triclinic cadmium diphosphate (Cd2P2O7) [P-1], n-type carriers | r2SCAN+SOC | Seebeck coefficient S at T = 600 K and doping concentration 1e+18 cm⁻³ -477 uV/K | Seebeck coefficient S at T = 600 K and doping concentration 1e+19 cm⁻³ -282 uV/K | Seebeck coefficient S at T = 600 K and doping concentration 1e+20 cm⁻³ -112 uV/K